DFT (PBE) gives the (11-20) surface plane of rhombohedral ordered AlP0.5As0.25Sb0.25 (space group R3m, No. 160) (6.1 Å thin film) an electron affinity χ of 5.03 eV.
DFT (PBEsol) predicts that the (11-20) surface of AlBN2 (space group R3m) (8.5 Å film) has an electron affinity χ of 2.66 eV.
DFT (PBE) predicts that the (001) surface of NaLuO2 (space group I41/amd) (7.5 Å film) has an electron affinity χ of 1.54 eV.
SCAN predicts that a two-dimensional structure of ordered Hf0.5Zr0.5Se0.5S2.5 (remark: doubtful) has an electron affinity χ of 4.72 eV.
revPBE predicts that the (110) surface plane of CdGeP2 chalcopyrite (6.1 Å thin film) has an electron affinity χ of 4.59 eV. When CdGeP2 (chalcopyrite, I-42d) is measured, the electron affinity is 3.98 eV.
r2SCAN meta-GGA predicts that the (010) surface plane of marcasite-type OsP2 (11.8 Å thin film) has an electron affinity χ of 4.81 eV.
DFT-LDA gives a sheet of Ge2Sb4Se3Te5 (remark: doubtful) an electron affinity χ of 5.28 eV.
LAK predicts that the (0001) surface plane of beta-Si3N4 (4.4 Å thin film) has an electron affinity χ of 4.26 eV. In experiments on Si3N4 (amorphous), the electron affinity is 2.1 eV.
DFT-LDA predicts that a sheet of WSSe (space group R3m) (4 layers) (remark: doubtful) has an electron affinity χ of 5.75 eV.
DFT (PBEsol) gives the (10-10) surface plane of trigonal ordered CuIn0.5Al0.5O2 (space group P-3m1, No. 164) (5.3 Å thin film) an electron affinity χ of 4.36 eV.
DFT (PBE) predicts that a two-dimensional structure of GeS has an electron affinity χ of 3.34 eV.
rev-vdW-DF2 gives the (11-20) surface plane of trigonal ordered Ga0.75Al0.25As (space group P3m1, No. 156) (10.0 Å thin film) an electron affinity χ of 4.06 eV.